Within r²SCAN+rVV10, monoclinic CmI2Cl (C2/m, No. 12) is found to have a magnitude of the Cm spin magnetic moment with spin-orbit coupling of 6.50 μB.

Within r²SCAN+U, trigonal AcMo(PO4)2 (P-3, No. 147) is found to have a magnitude of ms(Mo) with SOC of 1.78 μB and a total spin mag. moment incl. SO coupling of 3.00 μB per formula unit.

Within r²SCAN, WCr2Al (Imm2) is found to have a magnitude of ms(W) with SOC of 0.71 μB.

rhombohedral TlCeSe2 (R-3m, No. 166) was studied in r²SCAN+rVV10, where its magnitude of ms(Ce) with SOC equals 1.00 μB.

hexagonal La5Sn3 (P63/mcm, No. 193) was studied in r²SCAN, where its magnitude of ms(La) with SOC equals 0.24 μB and its total spin mag. moment incl. SO coupling equals 2.79 μB per formula unit.

hexagonal YIr3Cu2 (P6/mmm, No. 191) was studied in r²SCAN, where its magnitude of ms(Ir) with SOC equals 0.00 μB.

tetragonal Fr2AmF8 (I4/mmm, No. 139) was studied in r²SCAN, where its magnitude of ms(Am) with SOC equals 2.99 μB and its total spin mag. moment incl. SO coupling equals 2.88 μB per formula unit.

Within r²SCAN+U, Ra2Mn(OH)6 (P21/c) is found to have a magnitude of ms(Mn) with SOC of 4.23 μB.

Within r²SCAN, orthorhombic CuMnHfSe4 (Imma, No. 74) is found to have a magnitude of ms(Mn) with SOC of 4.04 μB and a total spin mag. moment incl. SO coupling of 4.03 μB per formula unit.

orthorhombic CsScUSe5 (Cmcm, No. 63) was studied in r²SCAN+rVV10, where its magnitude of ms(U) with SOC equals 1.83 μB.

tetragonal Rb2MnGeTe4 (I-42m, No. 121) was studied in r²SCAN+rVV10, where its magnitude of ms(Mn) with SOC equals 4.41 μB.

tetragonal Ta2Co2Ir (P4/mbm, No. 127) was studied in r²SCAN, where its magnitude of ms(Co) with SOC equals 1.03 μB.

triclinic KOs2O6 (P-1, No. 2) was studied in r²SCAN, where its magnitude of ms(Os) with SOC equals 0.19 μB.

RbMnNpBr6 (P-31c) was studied in r²SCAN+U, where its magnitude of ms(Mn) with SOC equals 4.58 μB and its magnitude of ms(Np) with SOC equals 3.64 μB.

Within r²SCAN+rVV10, orthorhombic CsAgPaS3 (Cmcm, No. 63) is found to have a magnitude of ms(Pa) with SOC of 0.86 μB.

cubic LiRa2RuO6 (Fm-3m, No. 225) was studied in r²SCAN, where its magnitude of ms(Ru) with SOC equals 0.56 μB and its total spin mag. moment incl. SO coupling equals 1.00 μB per formula unit.